DFT results

Si3N4 on polar Al0.25Ga0.75N surfaces, Al atom (bonded to 1 H at 1.75 Å and 4 N at 1.93 to 2.00 Å; bonded to the added H; 3.2 Å into the Al0.25Ga0.75N from the interface at the metal face (0001) of Al0.25Ga0.75N) at interstitial H (charge -1; 2.6 Å into the Al0.25Ga0.75N from the interface at the metal face (0001) of Al0.25Ga0.75N) in a stack
functional: HSE06 ΔSCF
remark: atoms' shifts narrowly missed their lab check; one small model of the interface; the frozen core made Al's shifts 12% off in test molecules
core-level Al 2p binding-energy shift (relative to the same atom without the defect): -0.69 eV